TASK predicts that an O vacancy near the interface of amorphous Al2O3 on amorphous SiO2 (5.2 Å into the amorphous Al2O3 from interface 1, at a site bonded to 4 Al) (remark: one site in one model; a nearby site is lower; a lower state of another sort isn't counted; includes a wider rearrangement of the stack; a lower structure may be missing; the same calculation in HSE06 missed its lab check) has a thermodynamic transition level ε(+2/0) relative to the valence band maximum of amorphous Al₂O₃ of 3.88 eV.